DFT results

Task: estimate the HSE06 result for Cu3Ag in P-6m2, no. 187.
Answer: c13 68.99 GPa, c33 184.2 GPa, c44 28.06 GPa, Voigt-Reuss-Hill Poisson ratio ν_VRH 0.352, longitudinal wave velocity of the polycrystalline aggregate 4.185 km/s and polycrystalline transverse sound velocity 1.998 km/s

Task: estimate the r2SCAN+D3(BJ) result for HfZrTiS6 in P3m1, no. 156.
Answer: c13 8.55 GPa, c33 39.96 GPa, c44 11.24 GPa and Voigt-Reuss-Hill Poisson ratio ν_VRH 0.215

Q: What does PBEsol give for SrMgGa2 in R3m, no. 160?
A: The c13 is 25.79 GPa, the c33 is 39.21 GPa, the c44 is 26.58 GPa, the unscreened plasma energy averaged over polarisation directions is 3.636 eV, the bare in-plane plasma frequency ω_p,ab is 3.275 eV and the product of resistivity and electron mean free path, averaged over directions is 19.93 10⁻¹⁶ Ω m².

Task: estimate the r2SCAN result for MgTaPt2 in P4/mmm, no. 123.
Answer: c13 134.4 GPa, c33 244.6 GPa, c44 120.2 GPa, Voigt-Reuss-Hill Poisson ratio ν_VRH 0.279, longitudinal wave velocity of the polycrystalline aggregate 4.425 km/s and polycrystalline transverse sound velocity 2.450 km/s

Task: estimate the HSE06 result for CsNaZn2Sb2 in P-3m1.
Answer: c13 9.17 GPa, c33 25.61 GPa, c44 12.21 GPa, Voigt-Reuss-Hill Poisson ratio ν_VRH 0.213, longitudinal wave velocity of the polycrystalline aggregate 3.302 km/s and polycrystalline transverse sound velocity 1.993 km/s

Q: What does PBEsol give for Mg2CdZnS4 in R3m, no. 160?
A: The c13 is 42.57 GPa, the c33 is 106.1 GPa, the c44 is 16.40 GPa, the Voigt-Reuss-Hill Poisson ratio ν_VRH is 0.355, the longitudinal wave velocity of the polycrystalline aggregate is 5.181 km/s and the polycrystalline transverse sound velocity is 2.457 km/s.

Q: What does PBEsol give for In5GaP6 in P-4m2, no. 115?
A: The c13 is 54.21 GPa, the c33 is 100.2 GPa, the c44 is 45.38 GPa, the Voigt-Reuss-Hill Poisson ratio ν_VRH is 0.286, the empirically estimated Vickers hardness is 5.211 GPa and the longitudinal wave velocity of the polycrystalline aggregate is 4.955 km/s.

Task: estimate the PBEsol result for Sn3Ge2SiN8 in R3m.
Answer: c13 98.92 GPa, c33 451.0 GPa, c44 125.0 GPa, Voigt-Reuss-Hill Poisson ratio ν_VRH 0.230, empirically estimated Vickers hardness 20.94 GPa and longitudinal wave velocity of the polycrystalline aggregate 7.642 km/s

Task: estimate the LDA result for AlB2N2P in I-4m2.
Answer: c13 139.1 GPa, c33 410.2 GPa, c44 210.6 GPa, Voigt-Reuss-Hill Poisson ratio ν_VRH 0.190, empirically estimated Vickers hardness 26.28 GPa and longitudinal wave velocity of the polycrystalline aggregate 11.82 km/s

Task: estimate the PBEsol result for In4Al2As3P3 in P3m1, no. 156.
Answer: c13 35.37 GPa, c33 133.9 GPa, c44 26.16 GPa, Voigt-Reuss-Hill Poisson ratio ν_VRH 0.291, empirically estimated Vickers hardness 4.867 GPa and longitudinal wave velocity of the polycrystalline aggregate 4.869 km/s

Q: What does HSE06 give for Ti2ZnGa in I4/mmm?
A: The c13 is 102.9 GPa, the c33 is 160.1 GPa, the c44 is 110.1 GPa, the Voigt-Reuss-Hill Poisson ratio ν_VRH is 0.314, the longitudinal wave velocity of the polycrystalline aggregate is 5.564 km/s and the polycrystalline transverse sound velocity is 2.895 km/s.

Task: estimate the PBEsol result for KCuH2 in I-42d, no. 122.
Answer: c13 26.06 GPa, c33 46.02 GPa, c44 14.49 GPa, Voigt-Reuss-Hill Poisson ratio ν_VRH 0.298, longitudinal wave velocity of the polycrystalline aggregate 4.129 km/s and polycrystalline transverse sound velocity 2.214 km/s